{"compound": "amorphous In-Ga-Zn-O (In:Ga:Zn = 1:2:1)", "system": "hydroxyl's O at interstitial H (charge -1; with two electrons trapped on metals)", "method": "HSE06 ΔSCF on r2SCAN geometries", "remark": "a learned potential made the glass; without the cell's charged background, about 0.2 eV higher per unit of positive charge; some sites may ionize in a larger cell; most sites include a lasting rearrangement of the glass; most sites are probably less stable than at charge +1", "ΔEB(O 1s) relative to the O average in the defect-free film (mean of 33 sites) [eV]": 1.01, "O 1s binding energy minus its mean over O atoms in the defect-free film, lowest of 33 sites [eV]": -0.14, "O 1s core-level shift (CLS) from the mean O 1s BE of the defect-free film, maximum across 33 sites [eV]": 2.15, "ΔEB(O 1s) relative to the O average in the defect-free film (mean of the 4 sites coordinated to 2 Ga) [eV]": 1.62, "ΔEB(O 1s) averaged over the 5 sites with a first coordination shell of 1 Ga and 1 Zn, measured from the mean O value in the film without defects [eV]": 0.96, "ΔEB(O 1s) averaged over the 5 sites with a first coordination shell of 2 In and 1 Ga, measured from the mean O value in the film without defects [eV]": 1.20}
{"compound": "alpha-Al2O3", "space_group": "R-3c", "system": "La on Al's site next to Mg on Al's site, charge 0, spin 1/2, about C1 symmetry, nucleus: La with 10 O at 2.14 to 3.01 Å, part of the defect, 4.1 Å from the atom with the most spin", "method": "hybrid DFT (HSE06)", "remark": "the isotropic part lacks core polarization", "lanthanum-139 principal hyperfine constant closest to zero [MHz]": 7.38, "middle eigenvalue of the ¹³⁹La hyperfine interaction tensor (ordered by absolute value) [MHz]": 8.00, "principal ¹³⁹La hyperfine coupling of largest magnitude [MHz]": 173}
{"compound": "amorphous TiSi2O6", "system": "one CO2 molecule, at one cell's bottleneck, in a ring of 3 Ti, 5 Si and 8 O atoms, centred 2.22 Å from the nearest atom of the undisturbed glass, closest contact O to O 2.50 Å", "method": "r2SCAN+rVV10", "remark": "a learned potential made the glass; bonds of the glass change; for the intact gas, which may also react with the glass; counted from a lower form of the glass", "distance covered in the barrier-crossing hop [angstrom]": 4.7, "maximum displacement of any glass atom between the initial and final states of the hop [angstrom]": 0.6, "single-jump Ea from the less stable side (coarser settings) [eV]": 0.53, "single-hop migration barrier from the deeper site (coarser settings) [eV]": 1.52}
{"compound": "single H2S on free-standing 1L 1H-MoS2 (one molecule) with one Mo and all six of its S neighbours missing", "method": "r2SCAN+rVV10", "remark": "r2SCAN+rVV10 missed its lab check on the few such cases measured; the empty opening is metastable; one such state, which may not be the lowest", "dissociative adsorption energy E_ads,diss, referenced to the gas-phase molecule [eV]": -3.55}
{"compound": "clean (2 × 1) Ge(001) surface", "system": "band of the bend of GeH bonded to three Ge (2 modes per cell) at the reacting site after the step Si2H6(g) → Si2H5* + H* (at neighbouring atoms of two dimers in one row (bare Ge and bare Ge)), 2.6 nm² supercell", "method": "r2SCAN+rVV10", "remark": "not checked against measurements; the product may have lower forms", "IR intensity per cell with the field normal to the surface [km/mol]": 0.2}
{"compound": "Sb2Te3", "system": "recoiling Sb atom, tetradymite structure, bonded to 6 Te, 140-atom cell at 0 K, at r2SCAN+rVV10's lattice, kicked about 3° off [10-10], 42° from pointing at a bonded neighbour, on a line that passes 2.1 Å from the Te atom 2.4 Å ahead, one trajectory after a recoil of 9.95 eV", "method": "r2SCAN molecular dynamics", "recoil atom kinetic energy after 77.86 fs [eV]": 3.44, "recoil atom kinetic energy after 119.68 fs [eV]": 0.67, "recoil atom kinetic energy after 170.38 fs [eV]": 0.23, "recoil atom kinetic energy after 260.38 fs [eV]": 0.18, "recoil atom kinetic energy after 387.88 fs [eV]": 0.14, "recoil atom kinetic energy after 575.38 fs [eV]": 0.06}
{"compound": "MgZnSe2", "space_group": "P-4m2", "system": "P on Zn's site, an ordered alloy", "method": "r2SCAN+rVV10 with HSE06 band edges", "remark": "a charge may not be stable", "highest stable charge state [e]": 3, "lowest stable charge state [e]": -2}
{"compound": "wurtzite GaN", "space_group": "P63mc", "system": "P on N's site next to interstitial F, charge +3, C1 symmetry", "method": "HSE06 at r2SCAN's lattice", "remark": "the structure may be metastable in r2SCAN", "length of the shortest P–N bond at the defect center [angstrom]": 1.708, "length of the shortest F–Ga bond at the defect center [angstrom]": 1.923}
{"compound": "amorphous In-Ga-Zn oxide (In:Ga:Zn = 1:4:1)", "system": "O atom (neighbours Ga at 1.84 Å (which has 4 O), In at 2.03 Å (5 O), Zn at 2.07 Å (5 O)), defect-free, quenched sample 1, 1 eV broadening, energy scale calibrated to ZnO's measured peak", "method": "LAK with a full core hole on r2SCAN geometries", "remark": "not checked against measurements; a learned potential made the glass", "X-ray absorption cross-section σ at O K-edge peak 1 of 3 [Mb]": 0.94, "O K-edge absorption cross section at the 2nd of 3 peaks [Mb]": 0.74, "σ_abs at the 3rd of 3 O K-edge peaks [Mb]": 0.75}
{"compound": "AlAs", "space_group": "F-43m", "system": "pure shear stress on the (110) plane in the [001] direction", "method": "RPBE", "shear stress based on instantaneous area at a shear strain γ of 1.4% [GPa]": 0.71, "shear stress based on instantaneous area at a shear strain γ of 3.5% [GPa]": 1.77, "shear stress based on instantaneous area at a shear strain γ of 7% [GPa]": 3.54, "shear stress based on instantaneous area at a shear strain γ of 10.5% [GPa]": 5.30, "shear stress based on instantaneous area at a shear strain γ of 14% [GPa]": 7.03, "shear stress based on instantaneous area at a shear strain γ of 17.5% [GPa]": 8.72}
{"compound": "β-Si3N4 (10-10) facet functionalized with NH2 at 4.5/nm² and NH at 4.5/nm²", "system": "Zr atom (bonded to 4 Cl, and to 2 N of the surface) of intact adsorbed ZrCl4, 0.76 nm⁻² coverage", "method": "r2SCAN+rVV10", "minimum Zr–Cl bond length [angstrom]": 2.38, "largest bond length d(Zr–Cl) [angstrom]": 2.48, "shortest Zr–N bond length to the surface [angstrom]": 2.33, "d_max(Zr–N_surf) [angstrom]": 2.34, "height along the surface normal, measured from the adsorbate-free slab's topmost heavy atom [angstrom]": 1.4}
{"compound": "amorphous InGaO_x (In/Ga = 1/1)", "system": "O atom (bonded to 3 In and 1 Ga; 2.53 Å from the defect) at an O vacancy (charge +2; the missing O was bonded to 3 In and 1 Ga; nearest metals In at 2.0 Å, In at 2.1 Å, Ga at 2.3 Å, In at 2.5 Å and Ga at 3.3 Å)", "method": "DFT (r2SCAN)", "remark": "not checked against measurements; a learned potential made the glass; without the cell's charged background, about 0.2 eV higher per unit of positive charge; with the core hole its sign may differ", "initial-state O 1s binding energy relative to the average for oxygen in the defect-free film [eV]": -0.09, "O 1s binding energy shift in the initial-state approximation, relative to the same atom without the defect [eV]": 0.36}